DFT results

TaNbMo2 [P4/mmm]; SevenNet-l3i5 (machine-learned potential); elastic stiffness constant C44 47.98 GPa; polycrystalline Poisson's ratio ν (Hill average) 0.400; longitudinal sound speed in the polycrystalline material 5.056 km/s; transverse elastic wave velocity in the polycrystal 2.062 km/s; θD from elastic constants 270.3 K
C5MoSi3Ta [R3m]; PET-OMat-S (machine-learned potential); elastic stiffness constant C44 50.42 GPa; polycrystalline Poisson's ratio ν (Hill average) 0.314; longitudinal sound speed in the polycrystalline material 7.156 km/s; transverse elastic wave velocity in the polycrystal 3.725 km/s; θD from elastic constants 546.5 K
Ba3PCl3 [Pm-3m]; r2SCAN; elastic stiffness constant C44 11.64 GPa; polycrystalline Poisson's ratio ν (Hill average) 0.260; longitudinal sound speed in the polycrystalline material 3.978 km/s; transverse elastic wave velocity in the polycrystal 2.264 km/s; θD from elastic constants 224.2 K
intermetallic BaZnAl3 [I4mm]; MACE-MPA-0 (machine-learned potential); elastic stiffness constant C44 43.50 GPa; polycrystalline Poisson's ratio ν (Hill average) 0.239; longitudinal sound speed in the polycrystalline material 4.882 km/s; transverse elastic wave velocity in the polycrystal 2.860 km/s; θD from elastic constants 331.9 K
BiP2RbZn4 [R-3m]; PET-MAD-S 1.6 (machine-learned potential); elastic stiffness constant C44 20.93 GPa; polycrystalline Poisson's ratio ν (Hill average) 0.264; longitudinal sound speed in the polycrystalline material 3.863 km/s; transverse elastic wave velocity in the polycrystal 2.188 km/s; θD from elastic constants 253.3 K
AuNa5O2Te [P4/mmm]; PET-OMAD-S (machine-learned potential); elastic stiffness constant C44 8.28 GPa; polycrystalline Poisson's ratio ν (Hill average) 0.317; longitudinal sound speed in the polycrystalline material 3.543 km/s; transverse elastic wave velocity in the polycrystal 1.833 km/s; θD from elastic constants 220.3 K
barium vanadium oxide BaVO2 [R-3m]; CHGNet 0.3.0 (machine-learned potential) (remark: not the ground state); elastic stiffness constant C44 61.60 GPa; polycrystalline Poisson's ratio ν (Hill average) 0.293; longitudinal sound speed in the polycrystalline material 5.124 km/s; transverse elastic wave velocity in the polycrystal 2.775 km/s; θD from elastic constants 373.0 K
intermetallic Zn2LaPtGa [I4mm]; PET-MAD-S 1.6 (machine-learned potential); elastic stiffness constant C44 22.70 GPa; polycrystalline Poisson's ratio ν (Hill average) 0.402; longitudinal sound speed in the polycrystalline material 3.580 km/s; transverse elastic wave velocity in the polycrystal 1.450 km/s; θD from elastic constants 181.8 K
CaPdO3 [P6322]; SevenNet-l3i5 (machine-learned potential); elastic stiffness constant C44 41.16 GPa; polycrystalline Poisson's ratio ν (Hill average) 0.300; longitudinal sound speed in the polycrystalline material 5.758 km/s; transverse elastic wave velocity in the polycrystal 3.079 km/s; θD from elastic constants 423.1 K
barium lead tin oxide Ba3PbSn2O9 [P-3m1]; SevenNet-0 (machine-learned potential); elastic stiffness constant C44 73.93 GPa; polycrystalline Poisson's ratio ν (Hill average) 0.253; longitudinal sound speed in the polycrystalline material 5.470 km/s; transverse elastic wave velocity in the polycrystal 3.145 km/s; θD from elastic constants 418.9 K
intermetallic Sc3FeRh2 [P4/mmm]; HSE06 (remark: doubtful); elastic stiffness constant C44 25.37 GPa; polycrystalline Poisson's ratio ν (Hill average) 0.385; longitudinal sound speed in the polycrystalline material 4.808 km/s; transverse elastic wave velocity in the polycrystal 2.081 km/s; θD from elastic constants 272.9 K
CdS2Se2Zn3 [P3m1]; Stillinger-Weber (force field); elastic stiffness constant C44 30.11 GPa; polycrystalline Poisson's ratio ν (Hill average) 0.301; longitudinal sound speed in the polycrystalline material 4.897 km/s; transverse elastic wave velocity in the polycrystal 2.611 km/s; θD from elastic constants 307.8 K
C4Si3Ti [P3m1]; PET-OMAD-S (machine-learned potential); elastic stiffness constant C44 60.44 GPa; polycrystalline Poisson's ratio ν (Hill average) 0.272; longitudinal sound speed in the polycrystalline material 9.904 km/s; transverse elastic wave velocity in the polycrystal 5.539 km/s; θD from elastic constants 825.7 K
Al3InNSb3 [R3m]; HSE06 (remark: doubtful: the cell is unstable against strain in DFT); elastic stiffness constant C44 24.54 GPa; polycrystalline Poisson's ratio ν (Hill average) 0.382; longitudinal sound speed in the polycrystalline material 4.254 km/s; transverse elastic wave velocity in the polycrystal 1.858 km/s; θD from elastic constants 215.7 K
lanthanum rhodium silicide LaRhSi2 [R-3m]; PET-OMAD-S (machine-learned potential); elastic stiffness constant C44 68.02 GPa; polycrystalline Poisson's ratio ν (Hill average) 0.315; longitudinal sound speed in the polycrystalline material 5.229 km/s; transverse elastic wave velocity in the polycrystal 2.717 km/s; θD from elastic constants 341.1 K
Ti2CuAs4 [P-4m2]; MACE-MPA-0 (machine-learned potential); elastic stiffness constant C44 59.52 GPa; polycrystalline Poisson's ratio ν (Hill average) 0.296; longitudinal sound speed in the polycrystalline material 5.093 km/s; transverse elastic wave velocity in the polycrystal 2.739 km/s; θD from elastic constants 355.8 K
francium zinc arsenide Fr4ZnAs2 [R-3m]; PBEsol; elastic stiffness constant C44 4.39 GPa; highest Gamma-point phonon wavenumber of the calculated cell 317.3 1/cm; polycrystalline Poisson's ratio ν (Hill average) 0.299; longitudinal sound speed in the polycrystalline material 1.930 km/s; transverse elastic wave velocity in the polycrystal 1.034 km/s; θD from elastic constants 96.34 K
Cd2Hg2SSe3 [P3m1]; MACE-MPA-0 (machine-learned potential); elastic stiffness constant C44 11.37 GPa; polycrystalline Poisson's ratio ν (Hill average) 0.354; longitudinal sound speed in the polycrystalline material 3.049 km/s; transverse elastic wave velocity in the polycrystal 1.449 km/s; θD from elastic constants 156.8 K
intermetallic HfIrRh2 [P4/mmm]; PET-OMAD-S (machine-learned potential); elastic stiffness constant C44 163.9 GPa; polycrystalline Poisson's ratio ν (Hill average) 0.276; longitudinal sound speed in the polycrystalline material 5.077 km/s; transverse elastic wave velocity in the polycrystal 2.822 km/s; θD from elastic constants 380.7 K
barium zinc silicide Ba2Zn3Si [P-6m2]; PET-OMAD-S (machine-learned potential); elastic stiffness constant C44 18.16 GPa; polycrystalline Poisson's ratio ν (Hill average) 0.248; longitudinal sound speed in the polycrystalline material 3.681 km/s; transverse elastic wave velocity in the polycrystal 2.131 km/s; θD from elastic constants 235.6 K
lithium silver gallium sulfide LiAgGa2S4 [I-42m]; PET-OMat-S (machine-learned potential); elastic stiffness constant C44 27.42 GPa; highest Gamma-point phonon wavenumber of the calculated cell 378.3 1/cm; polycrystalline Poisson's ratio ν (Hill average) 0.304; longitudinal sound speed in the polycrystalline material 4.716 km/s; transverse elastic wave velocity in the polycrystal 2.502 km/s; θD from elastic constants 301.2 K
intermetallic BaMgAl3 [I-4m2]; SevenNet-l3i5 (machine-learned potential); elastic stiffness constant C44 18.95 GPa; polycrystalline Poisson's ratio ν (Hill average) 0.322; longitudinal sound speed in the polycrystalline material 4.465 km/s; transverse elastic wave velocity in the polycrystal 2.289 km/s; θD from elastic constants 260.6 K
As4Ga5P [I-4m2]; PET-OMAD-S (machine-learned potential); elastic stiffness constant C44 49.83 GPa; polycrystalline Poisson's ratio ν (Hill average) 0.258; empirically estimated Vickers hardness 5.770 GPa; longitudinal sound speed in the polycrystalline material 4.800 km/s; transverse elastic wave velocity in the polycrystal 2.740 km/s; θD from elastic constants 322.8 K
intermetallic ScCuNiSn [F-43m]; HSE06; elastic stiffness constant C44 79.15 GPa; polycrystalline Poisson's ratio ν (Hill average) 0.313; longitudinal sound speed in the polycrystalline material 5.016 km/s; transverse elastic wave velocity in the polycrystal 2.615 km/s; θD from elastic constants 348.6 K
intermetallic TiPtAg [P4/nmm]; PET-MAD-S 1.6 (machine-learned potential); elastic stiffness constant C44 65.25 GPa; polycrystalline Poisson's ratio ν (Hill average) 0.354
intermetallic Nb2MoAu2 [I4/mmm]; MACE-MPA-0 (machine-learned potential); elastic stiffness constant C44 63.06 GPa; polycrystalline Poisson's ratio ν (Hill average) 0.341; longitudinal sound speed in the polycrystalline material 4.246 km/s; transverse elastic wave velocity in the polycrystal 2.087 km/s; θD from elastic constants 269.3 K
GaAl2BAs4 [P3m1]; PET-OMAD-S (machine-learned potential); elastic stiffness constant C44 34.29 GPa; polycrystalline Poisson's ratio ν (Hill average) 0.274; empirically estimated Vickers hardness 6.073 GPa; longitudinal sound speed in the polycrystalline material 5.423 km/s; transverse elastic wave velocity in the polycrystal 3.025 km/s; θD from elastic constants 366.4 K
intermetallic CaIrCuZn [R3m]; MACE-MPA-0 (machine-learned potential); elastic stiffness constant C44 15.52 GPa; polycrystalline Poisson's ratio ν (Hill average) 0.293; longitudinal sound speed in the polycrystalline material 3.735 km/s; transverse elastic wave velocity in the polycrystal 2.022 km/s; θD from elastic constants 246.9 K
intermetallic MnCo2Zn4 [R-3m]; MACE-MPA-0 (machine-learned potential); elastic stiffness constant C44 42.97 GPa; polycrystalline Poisson's ratio ν (Hill average) 0.317; longitudinal sound speed in the polycrystalline material 4.693 km/s; transverse elastic wave velocity in the polycrystal 2.431 km/s; θD from elastic constants 345.8 K
GeNi2PdPtSi [P4mm]; MACE-MPA-0 (machine-learned potential); elastic stiffness constant C44 30.19 GPa; polycrystalline Poisson's ratio ν (Hill average) 0.399; longitudinal sound speed in the polycrystalline material 4.482 km/s; transverse elastic wave velocity in the polycrystal 1.837 km/s; θD from elastic constants 260.6 K
Pb4SSe2Te [R3m]; PET-OMat-S (machine-learned potential); elastic stiffness constant C44 35.22 GPa; polycrystalline Poisson's ratio ν (Hill average) 0.281; longitudinal sound speed in the polycrystalline material 3.045 km/s; transverse elastic wave velocity in the polycrystal 1.680 km/s; θD from elastic constants 178.3 K
CsYSeTe [R3m]; PET-OMat-S (machine-learned potential); elastic stiffness constant C44 18.59 GPa; polycrystalline Poisson's ratio ν (Hill average) 0.249; longitudinal sound speed in the polycrystalline material 3.320 km/s; transverse elastic wave velocity in the polycrystal 1.919 km/s; θD from elastic constants 191.4 K